clean monoclinic HfO2(001) slab, surface Hf atom (bonded to 4 O, and to O of the adsorbate; 0.8 Å below the adsorbate-free surface's top heavy atom) beside intact adsorbed MoO2Cl2, at a coverage of 0.95/nm² by r2SCAN+rVV10 (remark: the surface is metastable, as it has a lower form; partly dissociated, with a bond stretched by over 18%; at best metastable, as a reacted form is lower; a bond of the surface opens) → minimum Hf–O bond length 1.91 angstrom, distance from Hf to its farthest bonded O neighbor 2.20 angstrom, length of the Hf-O bond to the adsorbed species 2.03 angstrom